Crystal  System  Method  Remark  Interlayer shear mode of rigid layers [cm-1]  Interlayer breathing mode of rigid layers [cm-1]
a parallel bilayer of Sb2Te3 in AbCaB CaBcA stacking  sites lettered from the bottom, anions in capitals  optB86b-vdW  not checked against measurements  17.0  21.2